DFT results

Compound  Symmetry  Method  Atomic volume [A^3/atom]
MgWF6  Fm-3m  LDA  14.6
LaRu₂Ge₂N  Fmmm  HSE06  17.3
CuSiAsS  R3m  HSE06  19.3
BaCaZn₂In₂  P3̄m1  PET-OMat-S (machine-learned potential)  28.1